Within DFT-r2SCAN, pyrite FeS2 [Pa-3] (no spin) is found to have a shear modulus G of 145 GPa and a Young's modulus of 332 GPa. In the lab, FeS2 (pyrite, Pa-3) shows a shear modulus of 125.8 GPa and a Young's modulus of 299.9 GPa.
Within DFT-PBE, NiRh3As2 [No. 115] is found to have a shear modulus G of 52 GPa and a Young's modulus of 143 GPa.
LiSrTeF [P4/nmm] was studied in DFT-r2SCAN, where its shear modulus G equals 26 GPa and its Young's modulus equals 65 GPa.
Within DFT-PBE, YZrPd2 [No. 225] is found to have a shear modulus G of 23 GPa and a Young's modulus of 64 GPa.
Within DFT-r2SCAN, NaBiO2 [No. 15] is found to have a shear modulus G of 24.7 GPa and a Young's modulus of 63 GPa.
Within DFT-r2SCAN, WMo3O8 [P1] is found to have a shear modulus G of 134 GPa and a Young's modulus of 348 GPa.
Within DFT-r2SCAN, Li4Ca3F10 [No. 71] is found to have a shear modulus G of 35 GPa and a Young's modulus of 88.2 GPa.
CdInCl3 [No. 62] was studied in r²SCAN+rVV10, where its shear modulus G equals 11 GPa and its Young's modulus equals 29 GPa.
Y2AlGe2 [No. 71] was studied in DFT-r2SCAN, where its shear modulus G equals 56 GPa and its Young's modulus equals 138 GPa.
Within DFT-r2SCAN, Sc2Co2Pb [No. 127] is found to have a shear modulus G of 48 GPa and a Young's modulus of 121 GPa.
Li2AgIn [F-43m] was studied in DFT-r2SCAN, where its shear modulus G equals 21 GPa and its Young's modulus equals 55 GPa.
Within DFT-r2SCAN, NaCaYF6 [No. 44] is found to have a shear modulus G of 38 GPa and a Young's modulus of 98 GPa.
Within r²SCAN+rVV10, RhPtAg2Zn4 [No. 123] is found to have a shear modulus G of 54.2 GPa and a Young's modulus of 144 GPa.
LiTa2NSe2 [No. 166] was studied in DFT-r2SCAN, where its shear modulus G equals 85.4 GPa and its Young's modulus equals 209 GPa.
Cu2CoO3 [No. 59] was studied in r²SCAN+U, where its shear modulus G equals 49 GPa and its Young's modulus equals 129 GPa.
Within DFT-PBE, SmRh2In [No. 225] is found to have a shear modulus G of 40.7 GPa and a Young's modulus of 110 GPa.
Within r²SCAN+rVV10, CsRb2Au3Bi2 [P63/mmc] is found to have a shear modulus G of 6 GPa and a Young's modulus of 17 GPa.
Within DFT-PBE, Y2Cu9Al8 [No. 166] is found to have a shear modulus G of 52 GPa and a Young's modulus of 135 GPa.
zeta-Ta4C3 [No. 166] was studied in DFT-r2SCAN, where its shear modulus G equals 189.1 GPa and its Young's modulus equals 470 GPa.
mercury(II) orthoborate [No. 167] was studied in r²SCAN+rVV10, where its shear modulus G equals 20 GPa and its Young's modulus equals 52 GPa.
ThNiSn [No. 62] was studied in DFT-r2SCAN, where its shear modulus G equals 45 GPa and its Young's modulus equals 116 GPa.
La3Co2Si2N3 [No. 139] was studied in DFT-r2SCAN, where its shear modulus G equals 81 GPa and its Young's modulus equals 207 GPa.
CaLuIr4B4 [No. 22] was studied in DFT-r2SCAN, where its shear modulus G equals 52 GPa and its Young's modulus equals 143 GPa.
Within r²SCAN+rVV10, TlSn2SbO8 [No. 44] is found to have a shear modulus G of 69 GPa and a Young's modulus of 184 GPa.
K3As [P63/mmc] was studied in r²SCAN+rVV10, where its shear modulus G equals 8 GPa and its Young's modulus equals 20 GPa.
Within r²SCAN+rVV10, RbTlBr2 [No. 166] is found to have a shear modulus G of 7 GPa and a Young's modulus of 19 GPa.
K2Co2O5 [No. 12] was studied in r²SCAN+U, where its shear modulus G equals 33 GPa and its Young's modulus equals 84 GPa.
Within DFT-PBE, caustic soda [No. 87] is found to have a shear modulus G of 13.4 GPa and a Young's modulus of 32 GPa.
Nd2CoNiGa2 [Pmc21] was studied in DFT-PBE, where its shear modulus G equals 34.9 GPa and its Young's modulus equals 92 GPa.
Within DFT-r2SCAN, Ru2ReGa [No. 225] is found to have a shear modulus G of 111 GPa and a Young's modulus of 292 GPa.
Zr3AlN [Cmcm] was studied in DFT-r2SCAN, where its shear modulus G equals 97 GPa and its Young's modulus equals 239 GPa.
AgZnI3 [No. 8] was studied in r²SCAN+rVV10, where its shear modulus G equals 8 GPa and its Young's modulus equals 21 GPa.